{"compound": "AuSn₂Sb", "space_group": "R3̄m", "method": "r2SCAN meta-GGA", "unit cell dimension a [Å]": 4.219, "cell length c [Å]": 20.06}
{"compound": "Sc2MnRh3", "space_group": "P-3m1", "method": "GGA-PBEsol", "formation energy from the elements [eV atom⁻¹]": -0.72}
{"compound": "Cu₂Ga₂Se₃Te", "space_group": "C2", "system": "point defect Zn_Ga, 1 in 8", "method": "HSE06 hybrid DFT", "computed max. energy gap near EF [eV]": 1.304, "computed E_LUMO − E_HOMO [eV]": 0.000}
{"compound": "Sc4Ru3Pd", "space_group": "P4/mmm", "system": "neutral Ru vacancy (site 3 of 3), 32-atom cell, from the pure elements", "method": "r2SCAN+SOC", "formation energy E_f [eV]": 1.58}
{"compound": "Sc₂TiO₅", "space_group": "Cmcm", "method": "rigid-ion Morse (force field)", "lowest optical phonon frequency at Γ (imaginary shown as negative) [cm⁻¹]": 105.7}
{"compound": "PbCdSn₂Te₄", "space_group": "Pmmm", "method": "PET-OMat-S (machine-learned potential)", "Hill shear modulus [GPa]": 19.22, "aggregate Young's modulus Y (VRH) [GPa]": 49.95, "max. Γ phonon freq. (computed cell) [cm⁻¹]": 109.3, "ν_VRH": 0.300, "longitudinal wave velocity of the polycrystalline aggregate [km/s]": 3.137, "polycrystalline transverse sound velocity [km/s]": 1.678}
{"compound": "In₆NP₂As₃", "space_group": "P1", "system": "point defect Sn_As (site 1 of 3), 1 in 12", "method": "BEEF-vdW", "remark": "doubtful: it includes the strain energy of another functional's geometry", "ΔE_sub [eV]": 1.63}
{"compound": "Mg₂SeI₂", "space_group": "P3̄m1", "system": "free-standing 2D crystal, 1 layer", "method": "HISS+SOC", "computed lowest direct band-gap energy E_dir [eV]": 4.159}